willemite-II silicon nitride [I-43d] | PBEsol (remark: doubtful: it includes the strain energy of another functional's geometry) | energy relative to the P63/m structure 66.10 meV/atom